| compound | space group | case | method | remark | result |
|---|---|---|---|---|---|
| Na2BSO4F3 | P-1, #2 | nitrogen-for-oxygen substitution (site 2 of 4), with 6.25% nitrogen | WC | - | calculated widest gap near the Fermi level 4.156 eV; calculated gap between filled and empty levels 0.998 eV |
| ScIrCoIn | F-43m | - | OFR2 | - | density of states within about 0.2 eV of the Fermi level 0.417 states/eV per atom; mean Fermi velocity 2.829 10⁵ m/s |
| copper germanium sulfide | Cmc21, #36 | - | r2SCAN+rVV10 | - | mean electron effective mass 0.15 electron masses |
| CsNaCuP | P21/m | Sn substituting for P, 1 in 8 | MACE-MPA-0 (machine-learned potential) | - | substitution energy 1.48 eV |
| ditantalum silicide | I4/mcm, #140 | germanium-for-tantalum substitution, 1/16 substitution | HSE | - | density of states within about 0.4 eV of the Fermi level 0.422 states/eV per atom |
| Cs2AgCuO4 | Amm2 | (010) surface, 5.2 Å film | GGA-PBEsol | - | ionization potential 3.17 eV |
| ZrBa2Li2S5 | C2/m, #12 | (010) facet, thickness t = 6.0 Å | rVV10 | - | electron affinity 4.07 eV |
| Y3AgZn2 | P4/mmm | - | GGA-PBEsol | - | volume 22.1 Å³ per atom |
| AuPt3Hf4 | Pm, #6 | nickel-for-gold substitution, 1/4 substitution | HSE | doubtful: it includes the strain energy of another functional's geometry | substitution energy 0.18 eV |
| CoLaSb2 | P4/nmm, #129 | (100) facet, thickness t = 6.5 Å | PBEsol+DMFT | - | largest lasting moment of a d shell in the paramagnet 0.835 μB; largest instantaneous moment of a d shell 1.617 μB; mass enhancement of the quasiparticles 1.869 |
| Mn2MgF6 | R-3, #148 | - | GGA-PBEsol | - | mean electron effective mass 0.58 electron masses |
| MgIn4Ga4 | I4/mmm | (001) surface, 9.4 Å film | HSE | - | calculated band gap 0.00 eV |
| silica | P212121, #19 | gold-for-silicon substitution (site 2 of 2), 1/16 substitution | r²SCAN | - | net spin moment of the cell 1 μB; largest spin moment on one atom 0.271 μB |
| Ga2NiFe | P4/mmm, #123 | zinc-for-gallium substitution, 1/16 substitution | r²SCAN | - | lattice constant a 3.990 Å; lattice constant c 2.940 Å; mean distance from the doped site to its 8 nearest neighbours 2.498 Å; change in volume per atom -0.125 % |
| ScSe5 | Cmcm, #63 | sheet, 1 layer thick | DFT-LDA | doubtful | work function 5.73 eV |
| NiPdK2H6 | P-3m1, #164 | - | GGA-PBEsol | - | elastic constant C33 184.7 GPa; elastic constant C44 6.24 GPa; Poisson's ratio (Hill average) 0.284 |